Computed values

| formula | symmetry | case | method | result |
|---|---|---|---|---|
| AgAuAs2O6 | C2/c | - | GGA-PBE | CBM effective mass 0.84 m₀ |
| tetragonal C3 Ge1 Si4 | P-4m2, No. 115 | substitutional boron on the carbon site (B_C) (site 2 of 2), 1 of 12 replaced | GGA-PBEsol | lattice parameter along the a axis 3.225 Å; c 9.631 Å; mean dopant–neighbour distance over the 4 closest atoms 1.950 Å; relative change in mean atomic volume 1.421 % |